Relaxed structures from a DFT study of In on Si's site at the C core of the Lomer edge dislocation in SiC (F-43m)

They can include metastable forms and reference structures, such as a clean host or a free molecule. Learned potentials proposed many of the starting structures, and made any amorphous part.

The defect in the dipole's cell (C280InSi279, charge +1), relaxed in r2SCAN:
560
Lattice="15.3561 -15.482 -1.5404 15.3562 15.482 1.5401 0 0 12.3218" pbc="T T T"
Si 15.356 -13.818 0
C 16.995 -12.722 0
C 13.99 -12.637 0
Si 15.759 -9.39 0
Si 18.833 -9.443 0
Si 12.757 -9.301 0
Si 9.736 -9.199 0
C 20.435 -8.355 0
C 14.292 -8.252 0
C 17.322 -8.301 0
C 8.188 -8.194 0
C 11.278 -8.203 0
Si 6.648 -5.159 0
Si 9.726 -5.159 0
Si 12.736 -5.069 0
Si 15.732 -4.987 0
Si 18.816 -4.955 -0.001
Si 21.961 -4.892 -0.001
Si 25.123 -4.891 0
C 8.187 -4.176 0
C 5.176 -4.058 0
C 11.197 -4.058 0
C 14.165 -3.905 0
C 17.215 -3.86 -0.001
C 20.334 -3.798 -0.001
C 26.75 -3.801 -0.001
C 23.539 -3.704 -0.001
Si 7.037 -1.04 0
Si 9.336 -1.039 0
Si 4.178 -0.678 0
Si 12.195 -0.677 0
Si 1.126 -0.584 0
Si 15.244 -0.584 0
Si 18.338 -0.52 0
Si 28.729 -0.514 0.002
Si 21.493 -0.396 -0.001
Si 25.522 -0.435 -0.027
C 15.068 -14.905 1.539
Si 17.135 -11.629 1.541
Si 14.097 -11.548 1.543
C 18.768 -10.56 1.541
C 15.682 -10.48 1.543
Si 8.188 -7.178 1.54
Si 11.276 -7.181 1.541
Si 14.294 -7.188 1.543
Si 17.327 -7.192 1.541
Si 20.434 -7.209 1.541
Si 23.544 -7.215 1.54
C 6.639 -6.175 1.54
C 9.735 -6.175 1.54
C 12.781 -6.115 1.541
C 15.793 -6.077 1.541
C 18.868 -6.077 1.541
C 21.987 -6.041 1.54
Si 8.187 -3.173 1.54
Si 5.249 -3.016 1.54
Si 11.123 -3.015 1.54
Si 14.038 -2.821 1.54
Si 17.089 -2.762 1.54
Si 20.238 -2.684 1.54
Si 26.84 -2.684 1.54
Si 23.529 -2.561 1.54
C 6.77 -2.049 1.54
C 9.602 -2.048 1.54
C 3.928 -1.758 1.54
C 12.444 -1.758 1.54
C 15.462 -1.67 1.54
C 18.552 -1.615 1.54
C 28.523 -1.612 1.54
C 21.751 -1.494 1.54
C 25.302 -1.505 1.54
Si 6.241 1.433 1.54
Si 10.139 1.434 1.54
Si 3.064 1.597 1.54
Si 13.324 1.596 1.54
Si 16.409 1.661 1.54
Si 19.421 1.752 1.54
Si 27.729 1.801 1.54
In 24.994 1.982 1.54
Si 22.254 2.134 1.539
C 8.191 2.406 1.54
C 4.789 2.654 1.54
C 11.595 2.653 1.54
C 14.76 2.755 1.54
C 17.809 2.827 1.54
C 20.683 3.041 1.54
C 26.622 3.206 1.541
C 23.47 3.391 1.54
Si 6.624 5.941 1.54
Si 9.754 5.94 1.54
Si 12.904 6.035 1.54
Si 15.982 6.084 1.54
Si 18.989 6.169 1.54
Si 21.999 6.284 1.54
C 8.189 7.107 1.54
C 11.3 7.124 1.54
C 14.418 7.174 1.54
C 17.451 7.219 1.54
C 20.456 7.279 1.54
Si 18.994 10.413 1.54
Si 12.916 10.524 1.541
Si 16 10.493 1.54
C 14.515 11.621 1.541
C 17.565 11.577 1.54
C 12.718 -10.333 1.562
Si 15.314 -13.819 3.079
C 16.968 -12.725 3.08
C 13.914 -12.649 3.078
Si 15.755 -9.39 3.083
Si 18.831 -9.444 3.081
Si 12.757 -9.294 3.092
Si 9.733 -9.194 3.081
C 20.434 -8.356 3.081
C 17.319 -8.302 3.082
C 8.187 -8.189 3.083
C 11.276 -8.199 3.085
C 14.291 -8.248 3.089
Si 6.648 -5.158 3.08
Si 9.726 -5.158 3.08
Si 12.735 -5.068 3.081
Si 15.731 -4.987 3.082
Si 18.815 -4.955 3.082
Si 21.96 -4.892 3.082
Si 25.122 -4.891 3.081
C 8.186 -4.176 3.08
C 5.176 -4.058 3.081
C 11.197 -4.057 3.08
C 14.165 -3.904 3.081
C 17.215 -3.86 3.081
C 20.334 -3.798 3.082
C 26.75 -3.801 3.081
C 23.539 -3.704 3.082
Si 7.037 -1.04 3.08
Si 9.336 -1.039 3.08
Si 4.178 -0.678 3.081
Si 12.195 -0.677 3.08
Si 1.126 -0.584 3.081
Si 15.244 -0.584 3.08
Si 18.339 -0.52 3.081
Si 28.729 -0.514 3.079
Si 21.494 -0.396 3.081
Si 25.523 -0.435 3.108
C 5.897 0.376 3.08
C 10.477 0.376 3.08
C 2.8 0.514 3.08
C 13.575 0.514 3.08
C 16.66 0.575 3.08
C 19.75 0.667 3.08
C 27.318 0.683 3.076
C 22.728 0.993 3.127
Si 8.189 3.573 3.081
Si 4.912 3.759 3.081
Si 11.468 3.758 3.08
Si 14.606 3.848 3.081
Si 17.653 3.918 3.08
Si 20.604 4.116 3.08
Si 26.527 4.155 3.088
Si 23.541 4.315 3.072
C 6.6 4.78 3.081
C 9.78 4.78 3.081
C 12.971 4.918 3.081
C 16.066 4.991 3.08
C 19.048 5.111 3.08
C 22.004 5.287 3.091
C 25.083 5.279 3.084
Si 11.298 8.271 3.08
Si 14.408 8.285 3.081
Si 17.442 8.288 3.08
Si 20.455 8.301 3.081
C 9.743 9.44 3.081
C 12.866 9.401 3.081
C 15.941 9.4 3.081
C 18.95 9.367 3.081
Si 14.636 12.723 3.08
Si 17.69 12.661 3.08
C 16.264 13.812 3.08
C 24.217 0.874 3.278
C 15.061 -14.906 4.62
Si 14.074 -11.562 4.62
Si 17.122 -11.632 4.62
C 18.759 -10.563 4.621
C 15.664 -10.489 4.621
C 12.679 -10.369 4.622
Si 8.187 -7.175 4.622
Si 11.274 -7.177 4.623
Si 14.293 -7.185 4.625
Si 17.326 -7.192 4.622
Si 20.433 -7.21 4.621
Si 23.543 -7.216 4.621
C 6.638 -6.173 4.622
C 9.734 -6.172 4.622
C 12.78 -6.113 4.623
C 15.792 -6.076 4.624
C 18.867 -6.077 4.622
C 21.987 -6.042 4.622
Si 8.186 -3.172 4.62
Si 5.249 -3.015 4.621
Si 11.123 -3.014 4.62
Si 14.039 -2.82 4.621
Si 17.092 -2.76 4.621
Si 20.244 -2.681 4.624
Si 26.849 -2.694 4.629
Si 23.539 -2.562 4.626
C 6.77 -2.048 4.621
C 9.602 -2.047 4.621
C 3.928 -1.758 4.621
C 12.445 -1.757 4.62
C 15.464 -1.669 4.621
C 18.556 -1.613 4.621
C 28.526 -1.614 4.62
C 21.76 -1.494 4.624
C 25.33 -1.527 4.645
Si 6.234 1.433 4.621
Si 10.139 1.434 4.621
Si 3.048 1.597 4.62
Si 13.325 1.596 4.621
Si 16.412 1.661 4.621
Si 19.427 1.756 4.62
Si 27.65 1.761 4.618
Si 22.235 2.119 4.632
Si 24.826 2.112 4.636
C 8.188 2.406 4.621
C 4.779 2.654 4.621
C 11.596 2.653 4.621
C 14.762 2.755 4.621
C 17.813 2.828 4.62
C 20.688 3.054 4.62
C 26.384 3.052 4.612
C 23.535 3.331 4.615
Si 6.623 5.941 4.621
Si 9.754 5.94 4.621
Si 12.904 6.035 4.621
Si 15.982 6.084 4.621
Si 18.989 6.169 4.621
Si 21.995 6.292 4.624
C 8.188 7.106 4.621
C 11.3 7.124 4.621
C 14.418 7.174 4.621
C 17.451 7.219 4.621
C 20.454 7.283 4.624
Si 18.994 10.413 4.621
Si 12.916 10.524 4.62
Si 15.999 10.493 4.621
C 14.515 11.621 4.62
C 17.564 11.577 4.621
Si 15.311 -13.82 6.161
C 13.91 -12.653 6.161
C 16.964 -12.726 6.161
Si 15.747 -9.396 6.161
Si 18.826 -9.445 6.161
Si 12.739 -9.313 6.161
Si 9.73 -9.197 6.161
C 20.431 -8.357 6.161
C 14.278 -8.26 6.161
C 17.313 -8.305 6.161
C 8.186 -8.191 6.161
C 11.271 -8.203 6.161
Si 6.647 -5.157 6.161
Si 9.725 -5.155 6.161
Si 12.735 -5.065 6.161
Si 15.733 -4.983 6.161
Si 18.817 -4.953 6.162
Si 21.962 -4.891 6.163
Si 25.124 -4.893 6.163
C 8.186 -4.174 6.161
C 5.176 -4.056 6.161
C 11.197 -4.055 6.161
C 14.166 -3.902 6.161
C 17.217 -3.857 6.162
C 20.337 -3.798 6.163
C 26.755 -3.808 6.166
C 23.541 -3.705 6.164
Si 7.036 -1.039 6.161
Si 9.336 -1.038 6.161
Si 4.175 -0.677 6.161
Si 12.197 -0.677 6.161
Si 1.123 -0.582 6.161
Si 15.248 -0.583 6.161
Si 18.35 -0.518 6.161
Si 28.731 -0.517 6.16
Si 21.534 -0.379 6.159
Si 25.546 -0.386 6.163
C 5.894 0.376 6.161
C 10.478 0.376 6.161
C 2.795 0.514 6.161
C 13.577 0.514 6.161
C 16.666 0.575 6.161
C 19.764 0.671 6.16
C 27.315 0.671 6.16
C 22.744 1.045 6.168
C 24.32 1.032 6.175
Si 8.187 3.573 6.161
Si 4.906 3.758 6.161
Si 11.468 3.758 6.161
Si 14.607 3.848 6.161
Si 17.654 3.918 6.161
Si 20.6 4.113 6.162
Si 26.481 4.112 6.158
Si 23.541 4.307 6.158
C 6.596 4.78 6.161
C 9.779 4.779 6.161
C 12.972 4.918 6.161
C 16.067 4.99 6.161
C 19.048 5.111 6.161
C 22.008 5.275 6.161
C 25.073 5.275 6.16
Si 11.298 8.271 6.161
Si 14.408 8.285 6.161
Si 17.442 8.289 6.161
Si 20.454 8.304 6.163
C 9.743 9.44 6.161
C 12.865 9.401 6.161
C 15.941 9.4 6.161
C 18.949 9.368 6.162
Si 14.638 12.722 6.161
Si 17.69 12.662 6.161
C 16.265 13.812 6.161
C 15.061 -14.906 7.702
Si 14.074 -11.562 7.702
Si 17.122 -11.632 7.701
C 18.759 -10.563 7.701
C 15.664 -10.489 7.701
C 12.679 -10.369 7.7
Si 8.187 -7.175 7.7
Si 11.274 -7.177 7.699
Si 14.293 -7.185 7.697
Si 17.326 -7.193 7.7
Si 20.434 -7.21 7.701
Si 23.544 -7.217 7.701
C 6.638 -6.173 7.7
C 9.734 -6.172 7.7
C 12.78 -6.113 7.699
C 15.793 -6.076 7.698
C 18.867 -6.078 7.7
C 21.987 -6.043 7.701
Si 8.186 -3.172 7.702
Si 5.249 -3.014 7.702
Si 11.123 -3.014 7.702
Si 14.04 -2.819 7.701
Si 17.094 -2.758 7.701
Si 20.249 -2.675 7.701
Si 26.841 -2.682 7.701
Si 23.541 -2.552 7.701
C 6.77 -2.048 7.702
C 9.602 -2.047 7.702
C 3.927 -1.758 7.702
C 12.445 -1.757 7.701
C 15.465 -1.669 7.701
C 18.56 -1.611 7.701
C 28.526 -1.613 7.701
C 21.768 -1.485 7.701
C 25.318 -1.492 7.701
Si 6.232 1.433 7.701
Si 10.14 1.433 7.701
Si 3.045 1.597 7.701
Si 13.326 1.596 7.701
Si 16.415 1.661 7.701
Si 19.432 1.757 7.701
Si 27.648 1.756 7.701
Si 22.247 2.109 7.701
Si 24.833 2.112 7.701
C 8.187 2.407 7.701
C 4.777 2.654 7.701
C 11.596 2.653 7.701
C 14.764 2.755 7.701
C 17.816 2.828 7.701
C 20.695 3.051 7.701
C 26.386 3.052 7.701
C 23.54 3.332 7.701
Si 6.621 5.94 7.701
Si 9.753 5.939 7.701
Si 12.904 6.035 7.701
Si 15.983 6.083 7.701
Si 18.989 6.169 7.701
Si 21.999 6.286 7.701
C 8.187 7.105 7.701
C 11.3 7.124 7.701
C 14.418 7.173 7.701
C 17.451 7.219 7.701
C 20.457 7.279 7.701
Si 18.993 10.415 7.701
Si 12.918 10.521 7.704
Si 16 10.493 7.701
C 14.515 11.621 7.701
C 17.564 11.578 7.702
Si 15.314 -13.819 9.243
C 16.968 -12.725 9.242
C 13.914 -12.649 9.244
Si 15.755 -9.39 9.238
Si 18.831 -9.444 9.241
Si 12.757 -9.295 9.23
Si 9.733 -9.194 9.241
C 20.434 -8.356 9.241
C 17.319 -8.302 9.239
C 8.187 -8.189 9.239
C 11.276 -8.199 9.237
C 14.291 -8.248 9.232
Si 6.648 -5.158 9.242
Si 9.726 -5.158 9.242
Si 12.736 -5.068 9.241
Si 15.732 -4.986 9.24
Si 18.817 -4.954 9.24
Si 21.963 -4.891 9.239
Si 25.124 -4.893 9.239
C 8.187 -4.176 9.242
C 5.176 -4.058 9.241
C 11.197 -4.057 9.241
C 14.165 -3.904 9.241
C 17.216 -3.859 9.24
C 20.337 -3.798 9.239
C 26.755 -3.808 9.236
C 23.541 -3.705 9.238
Si 7.036 -1.039 9.242
Si 9.336 -1.038 9.242
Si 4.175 -0.677 9.242
Si 12.197 -0.677 9.242
Si 1.123 -0.582 9.242
Si 15.248 -0.583 9.241
Si 18.35 -0.518 9.241
Si 28.731 -0.517 9.242
Si 21.534 -0.379 9.243
Si 25.546 -0.386 9.238
C 5.894 0.376 9.242
C 10.478 0.376 9.242
C 2.795 0.514 9.242
C 13.577 0.514 9.242
C 16.665 0.575 9.242
C 19.764 0.671 9.242
C 27.315 0.671 9.242
C 22.744 1.045 9.234
C 24.321 1.032 9.226
Si 8.187 3.573 9.241
Si 4.906 3.758 9.242
Si 11.468 3.758 9.241
Si 14.607 3.848 9.241
Si 17.653 3.918 9.242
Si 20.6 4.113 9.24
Si 26.48 4.112 9.244
Si 23.541 4.307 9.243
C 6.596 4.779 9.241
C 9.779 4.779 9.241
C 12.972 4.918 9.241
C 16.067 4.99 9.241
C 19.048 5.111 9.241
C 22.008 5.275 9.241
C 25.073 5.275 9.242
Si 11.299 8.269 9.241
Si 14.409 8.283 9.241
Si 17.442 8.288 9.241
Si 20.454 8.304 9.24
C 9.744 9.437 9.241
C 12.868 9.396 9.241
C 15.942 9.399 9.241
C 18.949 9.368 9.24
Si 14.636 12.722 9.241
Si 17.689 12.662 9.242
C 16.263 13.813 9.242
C 15.068 -14.905 10.783
Si 17.135 -11.629 10.781
Si 14.097 -11.548 10.778
C 18.767 -10.56 10.781
C 15.682 -10.481 10.779
C 12.718 -10.333 10.76
Si 8.188 -7.178 10.782
Si 11.276 -7.181 10.781
Si 14.295 -7.188 10.779
Si 17.328 -7.192 10.78
Si 20.435 -7.209 10.781
Si 23.544 -7.215 10.781
C 6.639 -6.175 10.782
C 9.736 -6.175 10.781
C 12.781 -6.115 10.781
C 15.793 -6.077 10.78
C 18.869 -6.077 10.78
C 21.988 -6.042 10.781
Si 8.187 -3.173 10.782
Si 5.25 -3.016 10.782
Si 11.123 -3.015 10.782
Si 14.039 -2.821 10.781
Si 17.091 -2.761 10.781
Si 20.244 -2.681 10.778
Si 26.849 -2.694 10.773
Si 23.539 -2.562 10.776
C 6.77 -2.048 10.782
C 9.603 -2.048 10.782
C 3.928 -1.758 10.782
C 12.445 -1.758 10.782
C 15.463 -1.67 10.781
C 18.556 -1.614 10.781
C 28.527 -1.614 10.782
C 21.76 -1.494 10.778
C 25.33 -1.527 10.757
Si 6.234 1.433 10.782
Si 10.14 1.434 10.782
Si 3.047 1.597 10.782
Si 13.325 1.596 10.782
Si 16.412 1.661 10.782
Si 19.427 1.756 10.782
Si 27.65 1.76 10.784
Si 22.235 2.119 10.77
Si 24.825 2.111 10.766
C 8.188 2.407 10.782
C 4.779 2.654 10.782
C 11.596 2.653 10.782
C 14.762 2.755 10.782
C 17.813 2.828 10.782
C 20.687 3.054 10.782
C 26.384 3.052 10.79
C 23.535 3.33 10.786
Si 6.623 5.94 10.781
Si 9.754 5.94 10.782
Si 12.904 6.035 10.782
Si 15.983 6.083 10.782
Si 18.989 6.169 10.782
Si 21.995 6.292 10.778
C 8.188 7.106 10.782
C 11.3 7.124 10.782
C 14.418 7.173 10.782
C 17.451 7.219 10.782
C 20.454 7.283 10.778
Si 18.994 10.413 10.781
Si 12.918 10.521 10.779
Si 16 10.493 10.782
C 14.515 11.621 10.782
C 17.565 11.577 10.781
C 24.216 0.874 12.125
C 5.897 0.376 12.322
C 10.477 0.376 12.322
C 2.8 0.514 12.322
C 13.575 0.514 12.322
C 16.659 0.575 12.322
C 19.75 0.667 12.322
C 27.318 0.683 12.326
C 22.726 0.994 12.276
Si 8.189 3.573 12.322
Si 4.912 3.759 12.322
Si 11.468 3.758 12.322
Si 14.606 3.848 12.322
Si 17.653 3.918 12.323
Si 20.604 4.116 12.323
Si 26.527 4.154 12.315
Si 23.541 4.315 12.33
C 6.6 4.78 12.322
C 9.78 4.779 12.322
C 12.972 4.918 12.322
C 16.066 4.99 12.322
C 19.048 5.111 12.323
C 22.004 5.287 12.311
C 25.083 5.279 12.318
Si 11.298 8.271 12.322
Si 14.408 8.285 12.322
Si 17.442 8.288 12.322
Si 20.455 8.301 12.321
C 9.743 9.44 12.322
C 12.866 9.401 12.322
C 15.941 9.4 12.322
C 18.95 9.367 12.322
Si 14.638 12.722 12.322
Si 17.69 12.661 12.322
C 16.265 13.812 12.321
